Computed values

AuNa₆Br₈ (space group No. 139) was studied in HSE, where its largest absolute integrated magnetization in any Au atomic sphere equals 0.41 μ_B and its largest absolute integrated magnetization in any Br atomic sphere equals 0.11 μ_B.